DFT results

Compound & System & Theory & new silicon–fluorine bond length in the product [Å] \\
\hline
Si(111), with one F on each top Si atom & etch step (*Si)3Si• + SF6(g) → (*Si)3SiF + SF5(g) (the dangling bond taking F from SF6), 1.15 nm² cell & r2SCAN+rVV10 & 1.60 \\